Simulation summary

## wurtzite AlN, Sc_{Al}-Hf_{Al} associate, charge 0, spin 1/2, about C1 symmetry, nucleus: Al with 4 N at 1.88 to 1.89 Å, 5.32 Å from the atom with the most spin
PBEsol on HSE06 geometries results
quadrupole coupling constant C_Q(²⁷Al): 1.71 MHz
site spin magnetisation (Voronoi-cell integration): 0.006 electrons

## α-Al₂O₃, Cuᵢ-Ga_{Al} associate, charge 0, spin 1/2, about C3 symmetry, nucleus: Al with 6 O at 1.84 to 1.99 Å, 3.35 Å from the atom with the most spin, mean of 3 alike
HSE06 results
remark: this charge is never the stable one; the sign means little, as η is near 1
quadrupole coupling constant C_Q(²⁷Al): -2.59 MHz
η: 0.95